DFT results

beta-MnO2 (P42/mnm, No. 136) by r2SCAN -> net moment 0.00 μB per atom
Ag2BeSiS4 (I-4) by r2SCAN+rVV10 -> net moment 0.00 μB per atom